Simulation summary

## rhombohedral AgCu8 (R-3)
r2SCAN+SOC results
density of electronic states g(E) within roughly 0.2 eV on either side of the Fermi level: 0.288 states/eV per atom

## hexagonal WNi2 (P6/mmm), (10-10) facet, 10.5 Å thin film
PBEsol+SOC results
density of electronic states g(E) within roughly 0.2 eV on either side of the Fermi level: 0.934 states/eV per atom